Crystal; Case; Method; Remark; Result
oxygen vacancy (V_O) close to the interface between amorphous HfO2 and amorphous Al2O3; d = 4.1 Å from interface 2 into a-HfO2, local coordination 3 × Hf; TASK; "one site in one model; the glass itself may hold the carrier; the same calculation in HSE06 missed its lab check"; Fermi level above the amorphous HfO2 VBM at which charge states +1 and 0 have equal formation energy 4.59 eV
O_i point defect near the interface of a-HfO2 on a-SiO2; 1.8 Å into the amorphous HfO2 from interface 2, bonded to 4 Hf at charge +2, bonded to 2 Hf + 1 Si at charge -2; r2SCAN meta-GGA; "one site in one model; a metastable level in HSE06; includes a wider rearrangement of the stack; the defect moves or rebonds away from this site; not converged with the cell's size; the same calculation in HSE06 missed its lab check"; "Fermi level above the amorphous HfO2 VBM at which charge states +2 and +1 have equal formation energy 0.69 eV; Fermi level above the amorphous HfO2 VBM at which charge states +1 and 0 have equal formation energy 0.28 eV; Fermi level above the amorphous HfO2 VBM at which charge states 0 and -1 have equal formation energy 1.11 eV"